{"compound": "Mg3Sb2", "space_group": "I-42d", "method": "r²SCAN+rVV10", "formation energy [eV per atom]": -0.49, "experiment": "Mg3Sb2 (P-3m1): formation enthalpy = -71.7 kcal/mol (298 K)"}